First-principles data

BaTa2Se3S3 in Cm
functional: DFT-HSE06
mean electron mass: 0.87 electron masses

hexagonal SnSiO4 in P6_3mc
functional: DFT-HSE06
mean electron mass: 0.50 electron masses

rhombohedral Al5P2AsSb2 in R3m
functional: GAM
mean electron mass: 0.23 electron masses

tetragonal TaFr2OCl5 in I4mm
functional: DFT-PBEsol
mean electron mass: 1.54 electron masses